With PBEsol, we obtain for substitutional Sn on the Ru site at a prismatic ⟨a⟩ edge dislocation in Ru in #194 (1/3⟨11-20⟩(1-100) slip system, line direction ξ = [0001], 1 defect per 8.5 Å of line length) a Sn nearest-neighbour distance at the dislocation core of 2.65 Å, a Löwdin charge on Sn at the dislocation core of -0.29 e, a lowest-energy site to core center distance of 1.6 Å and a ΔV/V (Voronoi) of its most favorable site in the clean core of 21.2 %.
Calculations on substitutional Sn on the Co site at a prismatic ⟨a⟩ edge dislocation in Co in #194 (1/3⟨11-20⟩(1-100) slip system, line direction ξ = [0001], 1 defect per 8.2 Å of line length) with RPBE yield a Sn nearest-neighbour distance at the dislocation core of 2.55 Å, a Löwdin charge on Sn at the dislocation core of -0.72 e, a m_Hirshfeld(Sn) at the dislocation core of 0.09 Bohr magnetons, a lowest-energy site to core center distance of 1.4 Å and a ΔV/V (Voronoi) of its most favorable site in the clean core of 18.3 %.